Simulation summary

Ag₃Sc₃Ge₂Si (space group P6̄2m, hexagonal) by DFT-HSE06 => calculated E_gap 0.00 eV